DFT results

We ran HISS on cuprostibite (Cu₂Sb) and found that its density of states within about 0.2 eV of the Fermi level is 0.232 states/eV per atom. We ran HSE12s on titanium vanadium tungsten silicide (TiVWSi₆) (Fmm2, #42) and found that its density of states within about 0.2 eV of the Fermi level is 0.229 states/eV per atom. We ran DFT-LDA on the Nb-Ni compound NbNi₅ (Cmmm, #65) and found that its density of states within about 0.2 eV of the Fermi level is 0.838 states/eV per atom. We ran SOGGA11 on the Nb-Au compound Nb₄Au (I4/m, #87) and found that its density of states within about 0.2 eV of the Fermi level is 0.963 states/eV per atom. We ran MS0 on Ti₄C₃N (P4/mmm, #123) and found that its density of states within about 0.2 eV of the Fermi level is 0.213 states/eV per atom. When the Ta-Pd compound TaPd₂ (Immm, #71) is calculated with r2SCAN meta-GGA, the density of states within about 0.2 eV of the Fermi level is 0.557 states/eV per atom, the mean Fermi velocity is 5.362 10⁵ m/s, the Drude plasma energy (mean over directions) is 5.488 eV and the resistivity times mean free path, ρλ (mean over directions) is 9.773 10⁻¹⁶ Ω m². We ran LDA (VWN) on lanthanum ruthenium germanide (LaRu₂Ge₂) (I4/mmm, #139) and found that its density of states within about 0.2 eV of the Fermi level is 0.466 states/eV per atom. We ran r2SCAN meta-GGA on the Sr-Zn-In-Ga compound SrZn₂InGa (I4mm, #107) and found that its density of states within about 0.2 eV of the Fermi level is 0.320 states/eV per atom, its Drude plasma energy (mean over directions) is 5.784 eV, its Drude plasma energy (in the basal plane) is 5.536 eV, its Drude plasma energy (along c) is 6.250 eV, its resistivity times mean free path, ρλ (mean over directions) is 14.19 10⁻¹⁶ Ω m² and its resistivity times mean free path, ρλ (in the basal plane) is 14.79 10⁻¹⁶ Ω m². We ran r2SCAN meta-GGA on MgZrCu4 (F-43m) and found that its density of states within about 0.2 eV of the Fermi level is 0.405 states/eV per atom. We ran r²SCAN+SOC on Sc₂SbBi (P6₃/mmc, #194) and found that its density of states within about 0.2 eV of the Fermi level is 0.207 states/eV per atom. We ran HSE06 hybrid DFT on Pb5C4Ge (I-4m2) and found that its density of states within about 0.2 eV of the Fermi level is 0.119 states/eV per atom. When potassium sodium arsenide (KNa₂As) (R3m, #160) is calculated with DFT (PBEsol), the density of states within about 0.2 eV of the Fermi level is 0.170 states/eV per atom, the mean Fermi velocity is 1.403 10⁵ m/s, the shear modulus (Hill average) is 8.87 GPa, the Young's modulus (Hill average) is 22.00 GPa, the elastic constant C11 is 42.25 GPa and the elastic constant C12 is 14.46 GPa. We ran OFR2 on MoGe₂C₃ (P3m1, #156) (in the unit cell of MoSi₂C₃) and found that its density of states within about 0.2 eV of the Fermi level is 0.190 states/eV per atom. When CaLa₂GeO (P4/mmm, #123) is calculated with HSE06 hybrid DFT, the density of states within about 0.2 eV of the Fermi level is 0.668 states/eV per atom. We ran HSE06 hybrid DFT on cobalt hafnium silicide (Co₂HfSi₂) (I4/mmm, #139) (-0.75% equibiaxial strain in (100)) and found that its density of states within about 0.2 eV of the Fermi level is 0.284 states/eV per atom, its energy relative to the unstrained cell is 1.773 meV/atom and its mean in-plane stress, positive in tension is -3.009 GPa. When the In-Ag-Zn compound InAgZn (P6̄m2, #187) is calculated with LDA (VWN), the density of states within about 0.2 eV of the Fermi level is 0.292 states/eV per atom and the mean Fermi velocity is 11.17 10⁵ m/s. When YPtAuAg (I-4m2) (-0.5% uniaxial strain along [001]) is calculated with DFT (PBEsol), the density of states within about 0.2 eV of the Fermi level is 0.385 states/eV per atom, the mean Fermi velocity is 5.456 10⁵ m/s, the energy relative to the unstrained cell is 0.211 meV/atom and the uniaxial stress, positive in tension is -0.575 GPa. When NbSiSb (P4/nmm) is calculated with optB88-vdW, the density of states within about 0.2 eV of the Fermi level is 0.213 states/eV per atom. We ran optB88-vdW on the Ta-Mo compound Ta₇Mo (P4/mmm, #123) and found that its density of states within about 0.2 eV of the Fermi level is 1.254 states/eV per atom. We ran HSE06 hybrid DFT on the Ba-Ag-Ga compound BaAgGa₃ (I4mm, #107) and found that its density of states within about 0.2 eV of the Fermi level is 0.354 states/eV per atom. When VWS₃Se (P3m1, #156) is calculated with v2-sregTM, the density of states within about 0.2 eV of the Fermi level is 0.173 states/eV per atom, the spin polarisation near the Fermi level is -53.61 % and the largest spin moment on one atom is 0.856 μB. We ran r2SCAN meta-GGA on lanthanum iron carbide (LaFe₂C₂) (I4/mmm, #139) (+3% equibiaxial strain in (001)) and found that its density of states within about 0.2 eV of the Fermi level is 0.552 states/eV per atom, its energy relative to the unstrained cell is 17.67 meV/atom and its mean in-plane stress, positive in tension is 8.010 GPa. We ran HISS+SOC on Au5Si (P-62m) and found that its density of states within about 0.2 eV of the Fermi level is 0.265 states/eV per atom. We ran DFT (PBEsol) on hafnium tantalum nitride (HfTa₂N) (P4/nmm, #129) (under 6 GPa pressure) and found that its density of states within about 0.2 eV of the Fermi level is 0.632 states/eV per atom. When Pd2AuZn3 (P4/mmm) (at 2.5 GPa) is calculated with LAK, the density of states within about 0.2 eV of the Fermi level is 0.301 states/eV per atom. When HgS (Fm-3m) (on the lattice of PbS) is calculated with r2SCAN meta-GGA, the density of states within about 0.2 eV of the Fermi level is 0.602 states/eV per atom and the mean Fermi velocity is 3.929 10⁵ m/s. When Ge3STe5 (P3m1) is calculated with r²SCAN+rVV10 (remark: doubtful), the density of states within about 0.2 eV of the Fermi level is 0.446 states/eV per atom. When the Au-Cu compound Au₅Cu (P4/mmm, #123) is calculated with LAK, the density of states within about 0.2 eV of the Fermi level is 0.254 states/eV per atom. We ran r2SCAN meta-GGA on rhodium iridium antimonide (Rh₂IrSb) (I4/mmm, #139) (in the unit cell of Rh₂CoSb) and found that its density of states within about 0.2 eV of the Fermi level is 1.341 states/eV per atom and its mean Fermi velocity is 2.324 10⁵ m/s. When the Li-Pt compound Li₅Pt (P6̄2m, #189) is calculated with TPSS, the density of states within about 0.2 eV of the Fermi level is 0.287 states/eV per atom. We ran DFT-LDA on the Zn-Al compound Zn₃Al (R3̄m, #166) (in the unit cell of Au₃Al) (remark: doubtful) and found that its density of states within about 0.2 eV of the Fermi level is 0.349 states/eV per atom and its mean Fermi velocity is 10.53 10⁵ m/s. We ran HSE06 hybrid DFT on the Zn-La compound ZnLa₂ (C2/c, #15) (in the unit cell of MgLa₂) and found that its density of states within about 0.2 eV of the Fermi level is 0.950 states/eV per atom.